Compound; Space group; Functional; Spectral width of the indefinite-permittivity range [eV]; ⟨ε2^inter⟩ (800–2500 nm)
IrCuZn2; Pmmn; DFT-r2SCAN; 0.00; 41